Calculated properties

When the reaction Cu(hfac)2(g) + 2 [AlI3]2(g) + 4 H2(g) → CuAl2(s) + 2 Al(hfac)I2(g) + 8 HI(g) (hfac: hexafluoroacetylacetonate) is calculated with r2SCAN+rVV10//rev-vdW-DF2 (remark: this method missed its lab check, putting depositions too far uphill), the reaction energy from total electronic energies is 4.59 eV, the free energy change of the reaction at 200 °C, 1 bar of each gas is 2.17 eV, the free energy change of the reaction at 300 °C, 1 bar of each gas is 1.73 eV and the free energy change of the reaction at 400 °C, 1 bar of each gas is 1.29 eV.
We ran r2SCAN-D4//ωB97X-D3(BJ) on the gas-phase dissociative ionization e⁻ + Ta(NtBu)(NMe2)3 → Ta(NMe2)3 + NtBu⁺ (rearranged) + 2 e⁻ (remark: not checked against measurements) and found that its thermodynamic threshold (T = 0 K) is 11.99 eV.
When hydrogen in an interstitial position (H$_{\mathrm{i}}$) in ZrSi$_{2}$ [No. 63] is calculated with r²SCAN (remark: not checked against measurements), the E$_{f}$ − E$_{f}$,min for H sites, Zr-rich limit bounded by zero native defect formation energy is 0.91 eV, the E$_{f}$ − E$_{f}$,min for H sites, Si-rich limit bounded by zero native defect formation energy is 0.45 eV and the ΔE$_{f}$ relative to the most stable H site (midpoint chemical potentials) is 0.13 eV.
When an O atom (bonded to 1 Ga and 3 Zn; 2.80 Å from the defect) at an O vacancy holding one H (charge -1; as H on metal; the missing O was bonded to 1 Ga and 3 Zn; nearest metals Zn at 1.4 Å, Zn at 1.9 Å, Zn at 2.0 Å, Ga at 2.3 Å and Zn at 3.3 Å) in amorphous Ga-Zn oxide (Ga:Zn = 1:5) is calculated with r²SCAN (remark: not checked against measurements; a learned potential made the glass; it may ionize in a larger cell; metals trap two of the electrons, and in HSE06 such forms are almost never as stable as charge +1; without the cell's charged background, about 0.2 eV higher per unit of positive charge; with the core hole its sign may differ), the initial-state O 1s core-level binding energy shift relative to the O average in the defect-free film is -0.56 eV and the initial-state contribution to the O 1s binding energy shift, referenced to the same atom with no defect present is -0.33 eV.
When the gas-phase dissociation CF3CF=CHF → CHF=CF + CF3 (parent molecule: (Z)-1,2,3,3,3-pentafluoropropene) is calculated with B2GP-PLYP-D3(BJ)//ωB97X-D3(BJ) (remark: not checked against measurements), the bond cleavage energy at 0 K is 4.62 eV.
When the gas-phase dissociative electron attachment e⁻ + BHMeCl → BHCl + CH3⁻ is calculated with B2GP-PLYP-D3(BJ)//ωB97X-D3(BJ) (remark: not checked against measurements), the thermodynamic threshold (T = 0 K) is 4.47 eV.
When SiH$_{3}$F(a) → SiH$_{3}$(a) + F(a) on the Si-terminated (110) face of Mo$_{3}$Si is calculated with optB88-vdW//rev-vdW-DF2 (remark: not checked against measurements), the ΔE$_{r}$ (each adsorbed species calculated separately) is 0.32 eV.
We ran HSE06-D3(BJ)//r2SCAN+rVV10 on the etch step (*Si)3Si• + CHF3(g) → (*Si)3SiF + CHF2(g) (the dangling bond taking F from CHF3) on Si(111) covered by 1 ML F (one per top Si atom) (1.15 nm² slab cell) (remark: this method missed its lab check on barriers; semilocal DFT tends to lower or remove radicals' barriers) and found that its ΔE‡ relative to the adsorbed state is 1.16 eV, its transition state energy with respect to the separated reactants is 0.99 eV, its barrier for the reverse step, starting from an intermediate is 1.22 eV and its effective barrier including desorption, defined as the largest rise from any state to a later state is 1.16 eV.